Simulation summary

With DFT (LDA), we obtain for a nanosheet of ZnO a mean distance to the closest neighbouring atom of 2.025 Å, a separation of the outermost nuclei along the surface normal of 2.247 Å, a unit-cell parameter a of 2.863 Å and an average distance from the Zn site to its 5 nearest neighbors of 2.059 Å.